Calculated properties

Formula & Symmetry & Case & Theory & Remark & Result \\
\hline
YC & C2/m & neutral Y vacancy (5-fold site), 24-atom cell, C-rich & PET-OMat-S (machine-learned potential) & - & defect formation enthalpy ΔHf 2.28 eV \\
Pb3Sn2HgTe6 & P-1, no. 2 & Bi_Te (next to 3 Pb and 3 Sn), 1 in 18 & BEEF-vdW & doubtful: it includes the strain energy of another functional's geometry & substitution energy E_sub 1.28 eV \\
cubic indium(III) phosphide & F-43m, no. 216 & Ti_In, 1 in 16 & r²SCAN & - & total spin moment per cell 1 Bohr magnetons; largest on-site spin moment 0.777 Bohr magnetons \\
WMo7 & R-3m & neutral Mo vacancy (site 1 of 3), 32-atom cell, Mo-rich & PET-OMat-S (machine-learned potential) & - & defect formation enthalpy ΔHf 3.04 eV \\
PdAu2In & I-4m2, no. 119 & neutral V_In, 32-atom cell, from the pure elements & HSE & doubtful: it includes the strain energy of another functional's geometry & defect formation enthalpy ΔHf 1.63 eV \\
CoNiW2P4(10-10) surface & P-3m1, no. 164 & 8.6 Å film & GGA-PBEsol & - & vacuum work function 5.05 eV \\
Mg4In4Sn & I4/mmm & - & HSEsol & - & density of states N(E) averaged over approximately EF ± 0.2 eV 0.387 states/eV per atom \\
MgY2Se3 & - & (001) surface slab, about 9 Å thick (on the ordered crystal's own axes), with Sc for the outermost Y & HSE & - & vacuum work function 2.17 eV \\
PdAuAl4(101) surface & P4/mmm, no. 123 & 6.9 Å film & DFT-LDA & - & density of states N(E) averaged over approximately EF ± 0.2 eV 0.544 states/eV per atom \\
BaAuSn3 & I4mm & In substituting for Au, 1 in 5 & DFT-LDA & doubtful: it includes the strain energy of another functional's geometry & substitution energy E_sub 1.19 eV \\
Ge4Si3 & Imm2, no. 44 & P_Si (site 6 of 6), 1 in 12 & r²SCAN & - & unit cell dimension a 3.946 Å; b lattice parameter 3.937 Å; unit cell dimension c 38.74 Å; mean dopant–neighbour distance over the 4 closest atoms 2.417 Å; atomic volume change ΔΩ/Ω0 -0.250 % \\
MoCu2Ru2Ni3 & Pmm2 & - & GGA-PBEsol & - & bulk modulus B0 241 GPa \\